DFT results

formula  space group  case  functional  remark  result
cubic Pr3InC  Pm-3m, no. 221  -  r2SCAN  -  formation energy -0.43 eV per atom
hexagonal BiScO2  P63/mmc, no. 194  -  r2SCAN  -  density 7.45 g/cm³; energy above competing phases 134 meV/atom; cohesive energy 5.54 eV/atom; states at Fermi level 0.11 per eV per atom
cubic Y2O3  Ia-3  -  derived from HSE06, and from the study of self-trapping (r²SCAN, with the carrier's self-interaction removed), with any spin-orbit correction  -  computed band gap, with any spin-orbit shift, less the depth of the self-trapped hole's level 4.12 eV
monoclinic Li2Cd3Cl8  C2/m, no. 12  -  HSE06  -  computed band gap 4.96 eV
orthorhombic Cu3Ga  Pmmn, no. 59  (0 2 1)-oriented surface  r2SCAN  -  work function 4.71 eV
Cs3W2N5  I41  -  r2SCAN  -  volume 23.2 Å³ per atom
monoclinic Y4Ni3Zn  Pm, no. 6  (1 0 2)-oriented surface, spin-restricted  r2SCAN  -  surface energy 1.24 J/m²
monoclinic Ca4NCl5  C2/m, no. 12  gap: HSE06, wavelength: 589, thickness: 500  r²SCAN with independent particles and HSE06's gap, at long wavelengths  -  long-wave refractive index by independent particles 1.82; long-wave birefringence by independent particles 0.021
tetragonal TaMnPt2  P4/mmm, no. 123  (1 0 1)-oriented surface  r2SCAN  -  surface energy 2.37 J/m²
triclinic K4Bi2O5  P-1, no. 2  -  r2SCAN  -  formation energy -1.51 eV per atom
BeCdSn2P4  I-4  -  r²SCAN with spin-orbit coupling  -  spin splitting at the valence edge in r2SCAN 0.000 meV; linear coefficient of the valence edge's spin splitting in r2SCAN 0.00 eV Å; share of Rashba's pattern in the valence edge's spins in r2SCAN 0.00 %; spin splitting at the conduction edge in r2SCAN 0.000 meV; linear coefficient of the conduction edge's spin splitting in r2SCAN 0.06 eV Å
triclinic LaBi7Zn16V8O48  P1, no. 1  -  r2SCAN  -  net magnetic moment 0.00 μB per atom
cubic Ni3Bi2S2  I213, no. 199  -  HSE06 with spin-orbit coupling  -  narrowing of HSE06's band gap by spin-orbit coupling 0.00 eV
SrCu3Sn4O12  Im-3  (110) surface  r2SCAN  -  surface energy 1.54 J/m²
triclinic CdSnGeAsP  P1, no. 1  (1 0 -1)-oriented surface  r²SCAN+rVV10  may be polar  surface energy 0.86 J/m²
hexagonal Ca3GaN3  P63/m, no. 176  -  r2SCAN  -  shear modulus 57 GPa; Young's modulus 140 GPa